When Ni3TiO5 (P2_1/m) is calculated with r²SCAN+U, the highest magnetic moment on any atom is 1.66 μ_B, the magnetization is 0.00 T and the energy change from FM to the most stable non-FM ordering is -45.3 meV per magnetic atom. We ran r²SCAN+rVV10 on Ge2S3F2 (P2) and found that its net magnetic moment μ is 0.00 Bohr magnetons per atom. We ran HSE06 on FeRuO4 (P21212) and found that its calculated direct band gap is 1.50 eV. When Cs2TiSe3 (Cmcm) is calculated with r2SCAN, the calculated direct band gap is 1.23 eV and the calculated band gap including spin-orbit coupling is 1.21 eV. When BaSr2Mn4Cd2As4 (I4/mmm) is calculated with r2SCAN, the shear modulus G is 22 GPa and the Young modulus is 56 GPa. When Sn7NbS12 (Pm) (double counting: fixed, bands: r2scan, kelvin: 600) is calculated with r²SCAN+DMFT at 600 K with a fixed double counting, the magnetic-ion PDOS normalized to the total DOS at the poorer DMFT gap edge (0 when the gap is absent or determined by a wide band) is 0.00 %. When W2O5 (P2/m) is calculated with r²SCAN+U, the shear modulus G is 80 GPa and the Young modulus is 214 GPa. When Fe3TaSe5 (Pmm2) is calculated with r²SCAN+rVV10, the volume per atom is 18.4 Å^3/atom.